MgCuO2 (space group Cmme), neutral O vacancy (6-fold site), 32-atom cell, from the pure elements
functional: DFT-LDA
remark: doubtful: it includes the strain energy of another functional's geometry
formation energy: 4.28 eV

Fe2CoGe (space group F-43m), Be substituting for Co, 1 in 8
functional: GGA-PBEsol
remark: doubtful
net spin moment of the cell: 38.75 μB

IrRh₃, (111) film, ~11 Å thick, outermost Ir replaced by Pt
functional: vdW-DF3-opt2
density of states within about 0.2 eV of the Fermi level: 1.347 states/eV per atom

Ge₂Sb₄SeTe₇ (space group No. 8), titanium incorporated on the antimony sublattice (site 1 of 4), 1/12 substitution
functional: r²SCAN+rVV10
net spin moment of the cell: 1 μB
largest spin moment on one atom: 1.019 μB

ZrIrRhIn (space group I-4m2), Ni substituting for Ir, 1 in 8
functional: GGA-PBEsol
density of states within about 0.4 eV of the Fermi level: 0.373 states/eV per atom

Sr3Ga2As4 (space group C2/c), neutral Ga vacancy, 36-atom cell, from the pure elements
functional: HSE
remark: doubtful: it includes the strain energy of another functional's geometry
formation energy: 3.16 eV

(100) SnGe₇C₂ surface (space group No. 119), slab thickness = 5.6 Å
functional: GGA-PBEsol
remark: doubtful: the cells may differ in a second way, such as a distortion that only some of them made, so their differences needn't come from the stated change
density of states within about 0.2 eV of the Fermi level: 0.344 states/eV per atom

(001) Rh₂Pt surface (space group No. 139), slab thickness = 11.5 Å
functional: r²SCAN
surface energy: 2.85 J/m2